First-principles data

DFT-LDA run on orthorhombic BrF3 [Cmc2_1], ε_[001] = +1%, uniaxial finished: directionally averaged hole effective mass (harmonic mean) = 1.895 mₑ
DFT-LDA run on M'-type YTaO4, biaxially strained by +2% in the (010) plane finished: directionally averaged hole effective mass (harmonic mean) = 1.868 mₑ
r2SCAN meta-GGA run on rhombohedral LiInTe2 [R3m] finished: directionally averaged hole effective mass (harmonic mean) = 0.417 mₑ
r2SCAN meta-GGA run on monoclinic ScAlN2 [Cm], biaxially strained by -1.5% in the (010) plane finished: directionally averaged hole effective mass (harmonic mean) = 2.643 mₑ
r²SCAN+D3(BJ)-ATM run on tetragonal K3TaO8 [I-42m], biaxially strained by -1.5% in the (001) plane (remark: doubtful) finished: directionally averaged hole effective mass (harmonic mean) = 3.636 mₑ
r²SCAN+D3(BJ) run on orthorhombic SiSe2 [Ibam], ε_[001] = -3.6%, uniaxial finished: directionally averaged hole effective mass (harmonic mean) = 1.342 mₑ, elastic strain energy = 10.72 meV atom⁻¹, uniaxial stress (tension positive) = -3.301 GPa
r2SCAN meta-GGA run on monoclinic Ag2CO3 [C2/m], 7.5 GPa (remark: doubtful) finished: directionally averaged hole effective mass (harmonic mean) = 1.547 mₑ
DFT (PBEsol) run on orthorhombic SnWO5 [Pmn2_1] (remark: doubtful) finished: directionally averaged hole effective mass (harmonic mean) = 2.297 mₑ
DFT (PBEsol) run on BaSrZr2O6 [Amm2], +1% biaxial strain in the (001) plane, other dimensions held (remark: doubtful) finished: directionally averaged hole effective mass (harmonic mean) = 1.287 mₑ
r2SCAN meta-GGA run on TaNbO5 [Pmc21], -0.75% biaxial strain in the (001) plane (remark: doubtful) finished: directionally averaged hole effective mass (harmonic mean) = 4.555 mₑ
DFT-LDA run on tetragonal Pb2ScTaO6 [P4/mmm] (remark: doubtful) finished: directionally averaged hole effective mass (harmonic mean) = 0.456 mₑ
DFT-LDA run on monoclinic Sn3CdO4 [C2/m], lattice fixed to that of Sn3GeO4 finished: directionally averaged hole effective mass (harmonic mean) = 1.018 mₑ
DFT (PBEsol) run on trigonal BaSr2Ti3O9 [P-3m1], biaxially strained by +1.5% in the (0001) plane (remark: doubtful: the result may have an error that comes from the set-up or the analysis) finished: directionally averaged hole effective mass (harmonic mean) = 1.194 mₑ
DFT (PBE) run on monoclinic HfSnS3O [Cm], ε_[010] = +1.2%, uniaxial finished: directionally averaged hole effective mass (harmonic mean) = 1.053 mₑ, elastic strain energy = 1.077 meV atom⁻¹, uniaxial stress (tension positive) = 1.393 GPa
PW91 run on monoclinic YScAl2N4 [C2] finished: directionally averaged hole effective mass (harmonic mean) = 0.432 mₑ, energy per atom referenced to the Pmm2-ordered phase with 46% unlike pairs = 13.00 meV atom⁻¹
rev-vdW-DF2 run on tetragonal MgGeO2 [P4mm] finished: directionally averaged hole effective mass (harmonic mean) = 1.619 mₑ